We ran PBEsol on HSE06 geometries on Sb on Si's site next to interstitial C in diamond cubic Si (space group Fd-3m) (charge 0, spin 1/2, about Cs symmetry, nucleus: Si with 1 C at 1.77 Å and 2 Si at 2.29 Å, with the most spin) and found that its N↑ − N↓ in the atom's Voronoi cell is 0.263 electrons.
When aluminum on the hafnium site (AlHf) in ferroelectric orthorhombic HfO2 (charge 0, spin 1/2, about C1 symmetry, nucleus: Hf with 7 O at 2.01 to 2.44 Å, 2.44 Å from the atom with the most spin) is calculated with hybrid DFT (HSE06) (remark: a lower, rearranged state exists; the electron may be partly the host's own), the N↑ − N↓ in the atom's Voronoi cell is -0.007 electrons and the d-orbital spin population in the atom's PAW sphere is -0.007 electrons.
When a vacant silicon site adjacent to oxygen on the carbon site (VSi–OC) in zincblende SiC (3C polytype, charge +1, spin 3/2, about C3v symmetry, nucleus: Si with 4 C at 1.88 to 1.89 Å, 4.6 Å from the atom with the most spin, mean of 3 alike) is calculated with r²SCAN on HSE06 geometries (remark: a state with opposed spins is lower; not HSE06's ground state), the N↑ − N↓ in the atom's Voronoi cell is 0.007 electrons.
When B on Si's site next to P on Si's site in β-Si3N4 (space group P63/m) (charge +1, spin 1/2, about C1 symmetry, nucleus: B with 4 N at 1.56 to 1.71 Å, part of the defect, 1.71 Å from the atom with the most spin) is calculated with r²SCAN on HSE06 geometries, the N↑ − N↓ in the atom's Voronoi cell is -0.012 electrons.
When a fluorine interstitial adjacent to fluorine on the oxygen site (F_i–F_O) in alpha-quartz SiO2 (space group P3221) (charge -1, spin 1/2, about C1 symmetry, nucleus: F with 1 Si at 1.74 Å, part of the defect, 2.19 Å from the atom with the most spin) is calculated with r²SCAN on HSE06 geometries (remark: this charge is never the stable one), the N↑ − N↓ in the atom's Voronoi cell is 0.100 electrons.